formula	symmetry	case	functional	remark	result	lab value
monoclinic AlGa3N2P2	Pm	S(P) center (next to 4 Ga), substituted fraction x = 1/8	PBE+D4	-	calculated gap between filled and empty levels 0.000 eV	-
tetragonal Ge	P4_32_12	V(Ge)^0 center (site 1 of 2), supercell size: 24 atoms, reference: pure elements	PET-OMat-S (machine-learned potential)	-	formation energy 1.77 eV	-
monoclinic In2Ga4AsSb5	Pm	V(Sb)^0 center (site 2 of 5), supercell size: 24 atoms, reference: pure elements	DFT-r2SCAN	-	formation energy 2.98 eV	-
rhombohedral CoCu	R-3m	-	DFT-PBEsol	-	formation energy 0.15 eV per atom	-
cubic Li4ZnCd3As4	P-43m	-	PBE+D3(BJ)+U	-	volume 19.1 Å³ per atom	-
rhombohedral CSi3	R3m	-	DFT-PBEsol	-	formation energy 0.27 eV per atom	-
BiSbTe3	R3m	sheet, 2 layers	r2SCAN+rVV10	doubtful	electron affinity 4.26 eV	-
WMo3S8	Cm	sheet, 2 layers	DFT-PBE	doubtful	electron affinity 4.10 eV	-
PbGeSSe	Pmn21	(100) surface, 8.0 Å film	HSE06@PBE	-	ionization energy 5.02 eV	-
MoSi2-type Ti2Zn	I4/mmm	(001) surface, 5.4 Å film	DFT-PBEsol	-	work function 4.10 eV	-
orthorhombic InSb	Cmc2_1	Ti(In) center, 25% Ti-doped, under +3.6% (11-20) epitaxial strain	DFT (LDA)	-	net spin moment of the cell 1.004 μB; largest spin moment on one atom 0.678 μB	-
wurtzite AlN	-	(10-10)-oriented surface, 5.4 Å thick layer	DFT-PBE	-	calculated smallest direct gap 2.641 eV	bulk AlN (wurtzite, P63mc): band gap 6.2 eV (300 K, direct)
monoclinic WMoTe4	Cm	-	PBE+D3(BJ)	-	formation energy -0.16 eV per atom	-
cubic TaV4Cr	F-43m	Nb(Ta) center, substituted fraction x = 1/4	PET-OMat-S (machine-learned potential)	-	substitution energy 0.21 eV	-
monoclinic Bi2InSbTe3Se3	Cm	-	PBEsol+D3	doubtful: it includes the strain energy of another functional's geometry	energy of mixing from Bi2InSbTe6 and Bi2InSbSe6 in the Cm structure 9.429 meV/atom	-
CsCl-type RhIn	Pm-3m	(110) surface, 13.5 Å film	DFT-PBEsol	-	work function 4.74 eV	-
monoclinic BiSbSeTe2	C2/m	-	DFT (LDA)	-	formation energy -0.25 eV per atom	-
CuGaSSe	Cc	neutral S vacancy, under +0.75% of biaxial strain in the (001) plane ({001} on the underlying tetragonal axes), 32-atom cell	WC	-	calculated widest gap near the Fermi level 0.553 eV; calculated gap between filled and empty levels 0.553 eV	undoped CuGaSSe (I-42d): optical gap 1.92 eV (absorption)
α-V2O5	Pmmn	(010) surface, 11.7 Å film	DFT-HSE06	-	ionization energy 7.60 eV	-
monoclinic In3AlAs4	Cm	-	HSE06@PBE	-	calculated smallest direct gap 1.013 eV	-
hexagonal HfWN2	P-6m2	-	DFT-PBE	-	bulk modulus 300 GPa	-
monoclinic WMoSe3Te	C2/m	-	DFT-PBE	-	hole mass (harmonic mean over directions) 1.029 m_e	-
trigonal Sn3GeSb4	P-3m1	-	PET-OMAD-S (machine-learned potential)	doubtful: the cell and its end members may not have kept one structure	energy of mixing from GeSb and SnSb in the P63/mmc structure 5.809 meV/atom	-
cubic Hg4Te3S	P-43m	-	PBEsol+D3(BJ)	-	volume 30.9 Å³ per atom	-
rhombohedral In4NAs3	R3m	(11-20)-oriented surface, 10.2 Å thick layer	DFT (LDA)	-	ionization energy 5.11 eV	-
tetragonal B2Te5	I4/m	Sb(Te) center (4-fold site), substituted fraction x = 1/20	AM05	doubtful: the moment doesn't fit the electron count, so bands are partly filled on this k-mesh	net spin moment of the cell 0.828 μB; largest spin moment on one atom 0.205 μB	-
GaAlNAs	P3m1	neutral As-on-Ga antisite (4-fold site), 32-atom cell, from the pure elements	DFT-PBE	-	formation energy 1.18 eV	-
trigonal Zn3In2S6	P3m1	V(In)^0 center (6-fold site), supercell size: 33 atoms, reference: pure elements	SevenNet-0 (machine-learned potential)	doubtful: it includes the strain energy of another functional's geometry	formation energy 4.00 eV	-
orthorhombic PtCu4	Immm	(0 0 1)-oriented surface, 13.2 Å thick layer	DFT-PBE	-	work function 4.30 eV	-
Hf2ZrTiN4	Cmmm	O substituting for N (next to 4 Hf, 1 Ti and 1 Zr), 25% O	DFT-PBEsol	-	lattice constant a 6.289 Å; lattice constant b 8.921 Å; lattice constant c 3.136 Å; mean distance from the doped site to its 6 nearest neighbours 2.286 Å; change in volume per atom 0.208 %	-
monoclinic Ta2Nb4AsP5	Cm	Nb(Ta)^0 center (site 2 of 2), supercell size: 36 atoms, reference: pure elements	DFT-r2SCAN	doubtful: it includes the strain energy of another functional's geometry	formation energy -0.13 eV	-
trigonal MgMnMo2N4	P-3m1	-	DFT-PBEsol	-	bulk modulus 282 GPa	-